First-principles data

MgO4Ru, thin film exposing the (001) face, about 8 Å thick ({101} on the underlying tetragonal axes), with S for the outermost O; PBEsol+DMFT; calculated energy gap: 0.00 eV
Nb3Te4 (P63/m), In substituting for Nb, 1 in 18; r²SCAN; unit cell dimension a: 10.86 Å; unit-cell edge length c: 3.726 Å; average nearest-neighbor distance at the 8-coordinate dopant site: 3.079 Å; volume change per atom: 2.423 %
In2LaPd4, thin film exposing the (101) face, about 9 Å thick (on the ordered crystal's own axes), with Ga for the outermost In; GGA-PBEsol; E_vac − EF: 4.41 eV
MgPb2S2Se (P-3m1, no. 164), Se_Pb^{0}, 24-atom cell; r²SCAN; average outward displacement of the defect's nearest neighbors: 0.029 Å; maximum displacement of a host atom from its unrelaxed position: 0.446 Å